Computed values

monoclinic In1 Li2 Se4 Y1 [P2/m, monoclinic] was studied in MGGAC, where its harmonic mean of the directional hole effective masses equals 0.646 mₑ.

monoclinic Cu2 Hg1 Se1 Sn1 Te3 [Cm, monoclinic] was studied in HISS, where its harmonic mean of the directional hole effective masses equals 0.182 mₑ and its formation energy referenced to the I-42m phases of Cu2HgSnTe4 and Cu2HgSnSe4 equals 8.701 meV per atom.

Within MS0, rhombohedral Al1 In1 S3 [R3m, rhombohedral] (remark: doubtful) is found to have a harmonic mean of the directional hole effective masses of 0.861 mₑ.

Within r2SCAN meta-GGA, monoclinic Cd2 Pb2 S3 Te1 [Cm, monoclinic] is found to have a harmonic mean of the directional hole effective masses of 0.506 mₑ.

Within r2SCAN meta-GGA, monoclinic P1 Sb3 Si2 Zn2 [C2, monoclinic] is found to have a harmonic mean of the directional hole effective masses of 0.159 mₑ.

tetragonal S2 Se1 Te2 Zn5 [I-4m2, tetragonal] was studied in HLE17 (remark: doubtful), where its harmonic mean of the directional hole effective masses equals 0.431 mₑ.

monoclinic K3 S1 Sc3 Se2 Te3 [Cm, monoclinic] was studied in optB88-vdW, where its harmonic mean of the directional hole effective masses equals 0.331 mₑ and its formation energy referenced to the R3m phases of KScSeTe and KScSTe equals 0.866 meV per atom.

tetragonal Li1 N1 Se1 Sr2 [P4/mmm, tetragonal] was studied in r2SCAN meta-GGA, where its harmonic mean of the directional hole effective masses equals 0.791 mₑ and its median energy of optical transitions equals 5.026 eV.

rhombohedral K1 Li1 Nb2 O6 [R3, rhombohedral] was studied in DFT (PBEsol) (remark: doubtful), where its harmonic mean of the directional hole effective masses equals 2.375 mₑ.

hexagonal Li1 N1 O1 Ti1 [P-6m2, hexagonal] was studied in rMS-RPBEl, where its harmonic mean of the directional hole effective masses equals 1.172 mₑ.

rhombohedral As1 S1 Sb3 Te5 [R3m, rhombohedral] was studied in rVV10 (remark: doubtful: the gap is so narrow that the bands may be inverted), where its harmonic mean of the directional hole effective masses equals 0.119 mₑ.

Within DFT (PBEsol), rhombohedral N2 Si1 Zn1 [R3m, rhombohedral] is found to have a harmonic mean of the directional hole effective masses of 0.563 mₑ, a Hill-averaged shear modulus GH of 93.26 GPa, a modulus of elasticity (Hill average) of 239.6 GPa, an elastic constant C11 of 336.3 GPa and an elastic constant C12 of 121.8 GPa.